When Rb6Ba3P4S16 (I-4c2) is calculated with an estimate of Eu²⁺'s light (r2SCAN+U ΔSCF and a learned potential's force constants), the estimated ΔE_Stokes(Eu²⁺) is 0.32 eV and the estimated Eu²⁺ emission bandwidth at 300 K is 224 meV.
We ran an estimate of Eu²⁺'s light (r2SCAN+U ΔSCF and a learned potential's force constants) on Ca5Si2N6 (C2/c) and found that its estimated ΔE_Stokes(Eu²⁺) is 0.60 eV and its estimated Eu²⁺ emission bandwidth at 300 K is 327 meV.